substitutional Mn on the Al site at the 180° domain wall lying in the (11-20) plane of wurtzite AlN, the armchair inversion boundary, charge -1, one defect per 107 Å² of wall, wall moving held flat by LDA on r²SCAN+rVV10 geometries (remark: not checked against measurements) → DW migration barrier, defect-free, same wall area 1.946 eV
Fe_Ti–V_O defect complex at the 180° (100) domain wall in tetragonal BaTiO3, with a and b clamped to SrTiO3, charge +1, defect at (0.5, 0.5, 0.5) and (0.5, 0, 0.5) of the non-polar parent's cell, one defect per 65 Å² of wall, wall moving held flat by HSE06 on r²SCAN+rVV10 geometries (remark: not checked against measurements; sensitive to the k-mesh; may not be converged with the cell's length) → DW migration barrier, defect-free, same wall area 0.413 eV